EV93 predicts that MgPb2Se3 in No. 71 (+3% biaxial strain parallel to (001), zero out-of-plane strain) has a calculated minimum direct band gap of 1.531 eV.
MGGAC gives GaAl2S3 in No. 12 a calculated minimum direct band gap of 2.962 eV.
TM gives Ga3Ba3Si2SbO14 in No. 150 a calculated minimum direct band gap of 3.797 eV.
HSE06 hybrid DFT predicts that BaCa2NP in P4/mmm (at 4.5 GPa) has a calculated minimum direct band gap of 0.431 eV.
r2SCAN meta-GGA gives cesium lead tribromide in No. 63 (+2% axial strain along [100] at fixed cross-section) a calculated minimum direct band gap of 3.206 eV.
WC gives ZrSiS4 in I41/amd (at 2 GPa) a calculated minimum direct band gap of 1.636 eV.
B1WC predicts that AgAlSiTe4 in I-4 (+1.6% uniaxial strain along [001]) has a calculated minimum direct band gap of 2.470 eV, an E_strain of 0.759 meV per atom and a uniaxial stress (tension positive) of 0.548 GPa.
DD-RSH-CAM gives C3H5N5 in P21/c a calculated minimum direct band gap of 7.284 eV.
HSE06 hybrid DFT predicts that AgLuSe2 in No. 113 has a calculated minimum direct band gap of 1.952 eV.
r2SCAN meta-GGA predicts that MgFr4P2 in No. 166 has a calculated minimum direct band gap of 0.744 eV.
PBEsol+D3(BJ) gives ordered GaSe0.625S0.375 in No. 156 ((0001) biaxial strain, ε = +1%) a calculated minimum direct band gap of 0.823 eV.
r2SCANh gives HfMgN2 in No. 156 (-1.5% biaxial strain parallel to (11-20), zero out-of-plane strain) a calculated minimum direct band gap of 4.415 eV.